Calculated properties

When the Ni interstitial (Ni_i) in Al2SbAs (P-4m2) (an ordered alloy) is calculated with HSE06, the distance from the Ni atom to its nearest neighbour, As (charge +1) is 2.46 Å and the distance from the Ni atom to its nearest neighbour, Al (charge 0) is 2.41 Å. We ran HSE06 on Ni on Al's site in luzonite Ga3AlAs4 (P-43m) (an ordered alloy) and found that its distance from the Ni atom to its nearest neighbour, As (charge 0) is 2.37 Å, its displacement of the Ni atom from the lattice site (charge 0) is 0.02 Å, its distance from the Ni atom to its nearest neighbour, As (charge -1) is 2.37 Å, its displacement of the Ni atom from the lattice site (charge -1) is 0.14 Å, its distance from the Ni atom to its nearest neighbour, As (charge -2) is 2.35 Å and its displacement of the Ni atom from the lattice site (charge -2) is 0.01 Å.